DFT results

| Crystal | Space group | Functional | Formation enthalpy [eV per atom] |
|---|---|---|---|
| KZr2Te4 | C2/m | r²SCAN+rVV10 | -1.14 |